## tetragonal Mg4Hg11MnSe16 (space group #121)
r2SCAN+rVV10 results
remark: the magnetic order is undecided
total magnetic moment per atom: 0.16 Bohr magnetons per atom

## K2CdSnTe4 (space group I-42m)
r2SCAN results
total magnetic moment per atom: 0.00 Bohr magnetons per atom

## Te4O9 (space group R-3)
r2SCAN+rVV10 results
total magnetic moment per atom: 0.00 Bohr magnetons per atom

## Ta3AlC2 MAX phase
PBEsol results
total magnetic moment per atom: 0.00 Bohr magnetons per atom

## orthorhombic Ba4Y2Cu6NiO15 (space group #65)
r2SCAN results
total magnetic moment per atom: 0.00 Bohr magnetons per atom

## orthorhombic PtGeS (space group #29)
HSE06 results
total magnetic moment per atom: 0.00 Bohr magnetons per atom

## LiLa2ReO6 (space group P21/c)
r2SCAN+rVV10 results
total magnetic moment per atom: 0.00 Bohr magnetons per atom

## cubic LuRu (space group #221)
r2SCAN results
total magnetic moment per atom: 0.00 Bohr magnetons per atom

## tetragonal Pt4Cd3In (space group #139)
r2SCAN+rVV10 results
total magnetic moment per atom: 0.00 Bohr magnetons per atom

## Na2ZrCl6 (space group R-3)
HSE06+D3 results
total magnetic moment per atom: 0.00 Bohr magnetons per atom

## tetragonal TiTa2Nb2 (space group #139)
r2SCAN results
total magnetic moment per atom: 0.00 Bohr magnetons per atom

## NaSnP (space group P63mc)
HSE06+D3 results
total magnetic moment per atom: 0.00 Bohr magnetons per atom

## cubic CdO (space group #221)
r2SCAN results
total magnetic moment per atom: 0.00 Bohr magnetons per atom

## triclinic AgCd3(H2PO3)8·4H2O (space group #1)
r2SCAN+rVV10 results
remark: the magnetic order is undecided
total magnetic moment per atom: 0.02 Bohr magnetons per atom

## Ag2MgSiTe4 (space group I-4)
r2SCAN+rVV10 results
total magnetic moment per atom: 0.00 Bohr magnetons per atom

## rhombohedral ScGaO3 (space group #148)
r2SCAN results
total magnetic moment per atom: 0.00 Bohr magnetons per atom

## rhombohedral CrMoF6 (space group #148)
r2SCAN+U results
total magnetic moment per atom: 0.00 Bohr magnetons per atom

## cubic Gd2HgS4 (space group #227)
r2SCAN results
remark: the magnetic order is undecided
total magnetic moment per atom: 0.00 Bohr magnetons per atom

## rhombohedral Co3Ga2 (space group #166)
r2SCAN results
total magnetic moment per atom: 0.00 Bohr magnetons per atom

## tetragonal CoNiGa2 (space group #123)
r2SCAN results
total magnetic moment per atom: 0.22 Bohr magnetons per atom

## orthorhombic Tb(SeO3)Cl (space group #62)
HSE06 results
remark: 4f moments left out
total magnetic moment per atom: 0.00 Bohr magnetons per atom

## monoclinic La2O2(O2) (space group #12)
r2SCAN results
total magnetic moment per atom: 0.00 Bohr magnetons per atom

## Cu2HgO4 (space group P-1)
r2SCAN results
total magnetic moment per atom: 0.00 Bohr magnetons per atom

## orthorhombic Mn5Rh (space group #65)
r2SCAN results
remark: the magnetic order is undecided
total magnetic moment per atom: 0.55 Bohr magnetons per atom

## tetragonal GdAu2 (space group #139)
r2SCAN results
total magnetic moment per atom: 0.00 Bohr magnetons per atom

## rhombohedral TlTbTe2 (space group #166)
r2SCAN+rVV10 results
remark: 4f moments left out
total magnetic moment per atom: 0.00 Bohr magnetons per atom

## monoclinic Lu2ZrO5 (space group #15)
HSE06 results
total magnetic moment per atom: 0.00 Bohr magnetons per atom

## tetragonal ErIrP (space group #109)
r2SCAN results
remark: 4f moments left out
total magnetic moment per atom: 0.00 Bohr magnetons per atom

## garnet Li3Nd3Te2O12
PBEsol results
remark: 4f moments left out
total magnetic moment per atom: 0.00 Bohr magnetons per atom

## orthorhombic Mn4FeGe (space group #65)
r2SCAN results
total magnetic moment per atom: 0.00 Bohr magnetons per atom

## triclinic ordered TiSn0.25Si1.75 (space group #2)
r2SCAN results
total magnetic moment per atom: 0.00 Bohr magnetons per atom

## triclinic Ca3PdV12O32 (space group #2)
HSE06 results
remark: the magnetic order is undecided
total magnetic moment per atom: 0.08 Bohr magnetons per atom